[B3LYP-D4/C-PCM with no outer waters] aqueous [Cu(C3H4N2)(H2O)5]²⁺, octahedral, doublet, ligand bound by 1 ring N, protonated at ring N; ligand, in any protonation state: pyrazole: bond length from Cu to the ligand's ring N = 1.966 Å, shortest bond length from Cu to water = 2.015 Å, longest bond length from Cu to water = 2.359 Å